First-principles data

When B_Mg-H_i in periclase (MgO) (q = +2) is calculated with r²SCAN (remark: such values missed their lab check, which had only other elements; the frozen core may make Mg's shifts 10 to 20% too large), the initial-state Mg 2p binding-energy shift from the perfect crystal (mean over 2 atoms 2.8 Å from the defect's centre) is 1.13 eV, the initial-state Mg 2p binding-energy shift from the perfect crystal (mean over 2 atoms 3.0 Å from the defect's centre, the lower in value of 2 sorts there) is 0.66 eV, the initial-state Mg 2p binding-energy shift from the perfect crystal (one atom 3.0 Å from the defect's centre, the higher in value of 2 sorts there) is 1.08 eV and the initial-state Mg 2p binding-energy shift from the perfect crystal (mean over 2 atoms 3.2 Å from the defect's centre) is 1.06 eV.